Simulation summary

WC predicts that K2PtS2 (space group No. 71) has a formation energy from the elements of -1.05 eV per atom.
RPA@r2SCAN predicts that CaS3 (space group No. 41) has a formation energy from the elements of -1.25 eV per atom.
DFT-LDA predicts that CaAuH3 (space group R3m) has a formation energy from the elements of -0.42 eV per atom.
RPA@PBEsol gives CrIr2 (space group No. 69) (remark: doubtful: it includes the strain energy of another functional's geometry) a formation energy from the elements of -0.18 eV per atom.
rev-vdW-DF2 gives Hg2Sn4Se5Te (space group P3m1) (remark: doubtful: it includes the strain energy of another functional's geometry) a formation energy from the elements of -0.31 eV per atom.
vdW-DF-cx gives ZrRuZn2 (space group P4/mmm) a formation energy from the elements of -0.25 eV per atom.
vdW-DF2 gives KTlH2I4 (space group No. 97) a formation energy from the elements of -0.84 eV per atom.
PET-MAD-S 1.6 (machine-learned potential) gives ordered LuAl0.5Ga0.5N2 (space group No. 12) a formation energy from the elements of -1.37 eV per atom.
PET-MAD-S 1.6 (machine-learned potential) gives ordered Mg0.5Zn0.5S0.25Te0.5Se0.25 (space group No. 6) a formation energy from the elements of -1.00 eV per atom.
DFT (r2SCAN) predicts that Sn3TeS2Se3 (space group No. 156) (remark: doubtful: it includes the strain energy of another functional's geometry) has a formation energy from the elements of -0.37 eV per atom.
hybrid DFT (HSE06) gives Hf2ZrTiN4 (space group Cmmm) (remark: doubtful: it includes the strain energy of another functional's geometry) a formation energy from the elements of -1.87 eV per atom.
hybrid DFT (HSE06) predicts that Mg3BeSTe3 (space group No. 160) has a formation energy from the elements of -0.97 eV per atom.